DFT results

Formula; Symmetry; Theory; Result
SbF3; P2_12_12_1; r2SCAN; "elastic constant (C44) 9.1 GPa; elastic constant (C55) 8.3 GPa; elastic constant (C66) 8.0 GPa"
PrMg12; I4/mmm; r2SCAN; resistivity times mean free path along worst axis 27.9 ×10⁻¹⁶ Ω m²
Ca2FeAlAsO3; P4/nmm; r2SCAN; net moment 0.0 μB/atom
ZnIn5; C2/m; r2SCAN; "unscreened plasma energy of free electrons 9.85 eV; least unscreened plasma energy over polarisations 9.08 eV; lowest plasmon 11.14 eV; plasmonic quality −ε1/ε2 at 633 nm 2.6; sunlight absorbed by an opaque piece 9 %; daylight through a 10 nm film 14 %"
AgSnSb2Te4; P2/m; r²SCAN+rVV10; states at Fermi level with spin-orbit coupling 0.58 per eV per atom
Cu5Au6As; Immm; r2SCAN; "electrons per atom (filled shells, Cu 3d) 9.8; band centre from the Fermi level (filled shells, Cu 3d) -2.47 eV; electrons per atom (filled shells, Au 5d) 9.7; band centre from the Fermi level (filled shells, Au 5d) -4.75 eV; electrons per atom (filled shells, As 4s) 1.9; band centre from the Fermi level (filled shells, As 4s) -10.93 eV"
BaSb; P-6m2; r²SCAN + SOC; "valence spin splitting 0.00 meV; conduction spin splitting 0.00 meV"
CePu2O6; P-3m1; HSE06; calculated band gap 2.1 eV
Y3Au2Zn4; C2/m; r2SCAN; "shear modulus 35.2 GPa; Young's modulus 92.7 GPa; Poisson ratio 0.32; density 8.37 g/cm³; hydrostatic bulk modulus 78.4 GPa; universal anisotropy index 0.41"
Nb5Ni4P4; I4/m; r2SCAN; elastic constant (C16) -0.9 GPa
In3Te2Se2; C2/m; r²SCAN+rVV10; "mean Bader basin volume (In) 19.3 Å³; mean Bader basin volume (Te) 38.1 Å³; mean Bader basin volume (Se) 30.2 Å³"
Sc6PTe3Se2; C2/m; r2SCAN; calculated band gap 0.0 eV